Calculations on Zr2InAl (110) in P4/mmm (8.6 Å film) with PBEsol yield a work function of 3.9 eV.
Calculations on a neutral Ta_Sn center in Ta3Sn in P4/mmm (32-atom cell, Ta-rich) with r2SCAN yield a formation energy of 0.1 eV.
Calculations on Zn substituting for In in Rh2PtIn in I4/mmm (1 in 8) with PET-MAD-S 1.6 (machine-learned potential) yield a ΔE_sub of 0.2 eV.
With DD-RSH-CAM, we obtain for a Hg_In center in Sc4InAlN6 in P3m1 (1 in 4) (remark: doubtful) a net spin magnetisation per cell of 0.000 μ_B and a maximum spin magnetic moment on a single atom of 0.064 μ_B.
With r2SCAN+SOC, we obtain for CaZn2GaSi (100) in I-4m2 (4.0 Å film) a work function of 4.3 eV.
With PBEsol, we obtain for a neutral Ga vacancy (next to 3 P) in Ga4NP2Sb in P3m1 (32-atom cell) a DOS within ~0.4 eV of EF of 0.153 states/eV per atom.
With r2SCAN, we obtain for Fe6BSiGe in P-6 an E_form of -0.2 eV/atom.
With r2SCAN, we obtain for Zn25Fe2Se27 in I-4m2 (middle pair) a net spin magnetisation per cell of 8 μ_B and a maximum spin magnetic moment on a single atom of 3.438 μ_B.